Calculated properties

## orthorhombic ClLuSe in #59
r2SCAN+D3(BJ) results
crystal density: 5.915 g/cm³
average nearest-neighbor distance ⟨d_NN⟩: 2.659 Å
a-axis lattice constant: 3.924 Å
b-axis length: 5.515 Å
lattice constant c: 7.507 Å
⟨d⟩ from the Lu site to its 6 NNs: 2.727 Å

## tetragonal Ge2LaMnPd in #119, parallel spins
DFT (r2SCAN) results
density of electronic states g(E) within roughly 0.4 eV on either side of the Fermi level: 0.357 states/eV per atom
spin polarization near the Fermi level: 7.40 %
highest spin moment of any atom: 3.909 Bohr magnetons

## cubic H6Mg2Ru in #225, -1% strain applied along the [111] axis
PBEsol+DMFT results
largest paramagnetic-state d-shell local moment at long times: 0.034 Bohr magnetons
max. instantaneous d moment: 1.198 Bohr magnetons

## LiLaPt2Al2 in P-3m1
SCAN+rVV10 results
atomic volume: 18.4 Å³/atom